compound & symmetry & case & functional & result \\
\hline
BaPd$_2$S$_4$ & P2$_1$/m, monoclinic & N at the S position, 2e Wyckoff site, (x, y, z) = (0.03, 0.25, 0.79) & r2SCAN with HSE06 band edges & (0/−) CTL above the VBM 1.58 eV; (0/−) CTL below the CBM 0.20 eV \\
(11$\bar{2}$0)-oriented diiron silicide surface & P$\bar{6}$2m, hexagonal & Fe termination above 2 Fe and, on the other side, 2 Fe termination above 3 Si & r2SCAN & surface energy γ̄ (mean of top and bottom surfaces) 2.30 J/m²; average isotropic surface stress (positive = tensile) 0.7 N/m \\